We ran r2SCAN on cubic H2Lu and found that its plasma energy is 5.3 eV, its root mean square Fermi speed is 0.78 ×10⁶ m/s, its coupling weighted logarithmic mean phonon energy is 25 meV, its coupling weighted root mean square phonon energy is 70 meV, its lambda times mean square phonon energy is 1600 meV² and its phonon energy below which half of lambda lies is 15 meV.

When Nb2O7Ti (No. 8) is calculated with r2SCAN, the largest electrons' part of the Pockels coefficient is 1.18 pm/V.

We ran r2SCAN on Al3ClK4O12Si3 sodalite and found that its largest Pockels coefficient is 0.61 pm/V, its largest n3r is 1.99 pm/V, its largest n3r over the permittivity along the field is 0.45 pm/V and its refractive index is 1.484.

When O3-type CrNaS2 (No. 166) (evaluated at temperature T = 300 K) is calculated with r2SCAN, the median speed (heat carriers along the best direction) is 2.4 km/s and the median lifetime (heat carriers along the best direction) is 5.4 ps.